Computed values

(100) surface of tetragonal (P42/nmc) ZrO2, indexed on the primitive cell, with water at a chemical potential of -1.0 eV from a free molecule's energy at 0 K, lowest termination found by r2SCAN+rVV10 (remark: this method missed its lab check) => surface energy 1.17 J/m²